Computed values

4H-carborundum, (B_{C}–Mg_{Si}) defect complex, Si at the h site, C at the k site, total moment 2 μB for q = +1 and 1 μB for q = 0, metastable geometry for q = +1
functional: HISS
remark: one charge is never the lowest (negative U); such values missed their lab check
emission width at 0 K (electron capture at charge +1): 0.43 eV

wurtzite aluminium nitride, point defect Mn_{Al}, total spin moment of 4 μB in the 0 charge state and 5 μB in the -1 charge state
functional: DD-r²SCAN
remark: such values missed their lab check
emission width at 0 K (electron capture at charge 0): 0.63 eV
emission width at 0 K (hole capture at charge -1): 0.56 eV